| formula | system | theory | remark | result |
|---|---|---|---|---|
| PtSSe monolayer (Se-Pt-S from the bottom) on PtSe2, the upper layer displaced by 5/12 of the long diagonal of the cell relative to AbC CaB stacking | bottom-up stacking notation with anions in capitals, lattice-matched by strain, the AbC AbC registry lies at 1/3 | r²SCAN+rVV10 | not checked against measurements | ΔE relative to AbC AbC stacking 13.92 meV per unit cell; interlayer distance between facing atomic planes 3.111 angstrom; change in electrostatic potential from the bottom vacuum to the top vacuum -708.7 mV |
| a bilayer of SnSSe (S-Sn-Se from the bottom) on ZrSe2 in AbC BcA stacking | sites lettered from the bottom, anions in capitals, strained to a common lattice | rev-vdW-DF2 | not checked against measurements; rough, as the gap is nearly or fully closed; sensitive to the choice of valence shells | ΔE relative to AbC AbC stacking 28.45 meV per unit cell; interlayer distance between facing atomic planes 3.040 angstrom |
| bilayer of ZrSSe (Se-Zr-S from the bottom) on ZrSSe (S-Zr-Se from the bottom) with its upper layer shifted 7/12 of the cell's long diagonal from AbC CaB stacking | ABC notation read from the bottom, anion planes capitalized, AbC AbC reached at 1/3 | r²SCAN+rVV10 | not checked against measurements | ΔE relative to AbC AbC stacking 29.00 meV per unit cell; interlayer distance between facing atomic planes 3.271 angstrom |
| parallel bilayer of CdI2-type CaBr2 with its upper layer shifted 5/12 of the cell's long diagonal from AbC CaB stacking | ABC notation read from the bottom, anion planes capitalized, AbC AbC reached at 1/3 | r²SCAN+rVV10 | not checked against measurements | ΔE relative to AbC AbC stacking 8.35 meV per unit cell; interlayer distance between facing atomic planes 3.241 angstrom |
| a parallel bilayer of CdI2-type PbCl2 midway between AbC AbC and AbC BcA stacking | sites lettered from the bottom, anions in capitals | HSE06-D3(BJ) on r²SCAN+rVV10 geometries | not checked against measurements; sensitive to the layer spacing, which this method didn't relax | ΔE relative to AbC AbC stacking 21.69 meV per unit cell |
| monolayer of MgBr2 stacked on an identically oriented HfSe2 monolayer in the AbC BcA arrangement | registry given bottom first, anions in caps, strained to a shared lattice constant a | r²SCAN+rVV10 | not checked against measurements | ΔE relative to AbC AbC stacking 7.82 meV per unit cell; interlayer distance between facing atomic planes 3.310 angstrom; change in electrostatic potential from the bottom vacuum to the top vacuum 68.5 mV; interlayer shear mode (SM) frequency for rigid layers 11.8 cm^-1; interlayer breathing mode frequency in the rigid-layer approximation 28.6 cm^-1; electron transfer from the bottom layer to the top layer -1.65 ×10¹² cm⁻² |
| parallel bilayer of CdI2-type ZnBr2 midway between AbC AbC and AbC BcA stacking | atomic planes listed from the bottom, A/B/C for anions and a/b/c for cations | LDA | not checked against measurements | ΔE relative to AbC AbC stacking 11.40 meV per unit cell; interlayer distance between facing atomic planes 3.266 angstrom |
| MgCl2-on-PtSe2 parallel bilayer in the intermediate stacking midway between AbC AbC and AbC BcA | registry given bottom first, anions in caps, strained to a shared lattice constant a | LDA | not checked against measurements | ΔE relative to AbC AbC stacking 9.61 meV per unit cell; interlayer distance between facing atomic planes 3.163 angstrom; change in electrostatic potential from the bottom vacuum to the top vacuum 185.5 mV |
| bilayer of PtSSe (S-Pt-Se from the bottom) in AbC BcA stacking | atomic planes listed from the bottom, A/B/C for anions and a/b/c for cations | HSE06-D3(BJ) on r²SCAN+rVV10 geometries | not checked against measurements; sensitive to the layer spacing, which this method didn't relax | ΔE relative to AbC AbC stacking 67.51 meV per unit cell |
| a bilayer of PtSSe (S-Pt-Se from the bottom) on PtS2 midway between AbC AbC and AbC BcA stacking | sites lettered from the bottom, anions in capitals, strained to a common lattice | r²SCAN+rVV10 | not checked against measurements | ΔE relative to AbC AbC stacking 41.27 meV per unit cell; interlayer distance between facing atomic planes 3.050 angstrom; change in electrostatic potential from the bottom vacuum to the top vacuum 710.6 mV |
| ZrSSe monolayer (Se-Zr-S from the bottom) on HfSe2, the upper layer displaced by 5/6 of the long diagonal of the cell relative to AbC CaB stacking | bottom-up stacking notation with anions in capitals, lattice-matched by strain, the AbC AbC registry lies at 1/3 | r²SCAN+rVV10 | not checked against measurements | ΔE relative to AbC AbC stacking 57.18 meV per unit cell; interlayer distance between facing atomic planes 3.500 angstrom; change in electrostatic potential from the bottom vacuum to the top vacuum 47.5 mV |
| PtSSe/HfS2 van der Waals bilayer midway between AbC AbC and AbC BcA stacking, upper PtSSe layer with Se facing HfS2, S facing vacuum and Pt in between | registry given bottom first, anions in caps, strained to a shared lattice constant a | HSE06-D3(BJ) on r²SCAN+rVV10 geometries | not checked against measurements; sensitive to the layer spacing, which this method didn't relax | ΔE relative to AbC AbC stacking 37.30 meV per unit cell |